{"formula": "the reaction Al(C2H5)(hfac)* → Al(C2H5)* + hfac* on Al/Cu-terminated θ-CuAl2(101)", "case": "hfac: hexafluoroacetylacetonate", "xc": "rev-vdW-DF2", "remark": "the surface itself rearranges", "Al-O distance in the transition state (breaking bond) [Å]": 3.08, "magnitude of the transition state's imaginary frequency (rigid slab) [cm-1]": 29, "net Bader charge on the adsorbate in the transition state [e]": -1.55, "zero-point correction to the forward barrier [eV]": -0.05}
{"formula": "low quartz (SiO2)", "case": "complex formed by Si-site C and O-site F, μ_tot(q = +1) = 0 μB, μ_tot(q = 0) = 1 μB, q = +1 in a metastable atomic configuration", "xc": "DD-r2SCAN", "remark": "it has rearranged away from the named sites; such values missed their lab check", "relaxation energy (charge +1, from the geometry of charge 0) [eV]": 2.77, "Huang Rhys factor (charge +1, from the geometry of charge 0)": 45, "effective phonon energy (charge +1, along the +1/0 configuration coordinate) [meV]": 58, "relaxation energy (charge 0, from the geometry of charge +1) [eV]": 2.18, "Huang Rhys factor (charge 0, from the geometry of charge +1)": 31, "effective phonon energy (charge 0, along the +1/0 configuration coordinate) [meV]": 65}
{"formula": "aminated m-HfO2(001) surface with bridging NH2 and bridging OH coverages of 3.8 and 3.8 nm⁻², respectively", "case": "O atom (in C5HF6O2; bonded to C; accepting an H bond from O) of reacted hexafluoroacetylacetone (enol) (split into C5HF6O2 (on Hf) and H (on O)), coverage = 0.95/nm2", "xc": "PBEsol ΔSCF on r2SCAN+rVV10 geometries", "remark": "its lab check passed, but had no case like this; the surface is metastable, as it has a lower form; other products may be lower", "core-level O 1s binding energy (from the vacuum level of the adsorbate-free surface, calibrated to one measured line) [eV]": 536.32, "core-level O 1s binding-energy shift (relative to the substrate's own line) [eV]": 1.51}
{"formula": "amorphous Si3N4 slab bearing 4.3 NH2 and 4.3 NH per square nanometer of surface", "case": "band of the Si-N stretch of NH2 bonded to Si (mixed with the motion of the slab's own bonds; the higher in wavenumber of 2 such; one mode per cell) at the reacting site after the step N-H* + HfCl4 → N-HfCl3* + HCl, supercell cross-section 1.2 nm²", "xc": "r2SCAN+rVV10", "remark": "one small patch, and a learned potential made the glass; the product may have lower forms", "mean length of the stretching bonds [Å]": 1.689, "Cartesian force constant between the bond's two atoms (along the bond) [eV/Å²]": 24.8, "share of the named motion in the band [%]": 75}